Calculated properties

When a near-interface Sb_Si defect on a Si DB site (three N neighbors) in the SiO2/Si3N4 stack (2.0 Å from interface 1 on the amorphous Si3N4 side) is calculated with HISS (remark: one site in one model; a metastable level in HSE06; the glass itself may hold the carrier; the same calculation in HSE06 missed its lab check), the Fermi level above the amorphous Si3N4 VBM at which charge states 0 and -1 have equal formation energy is 5.14 eV.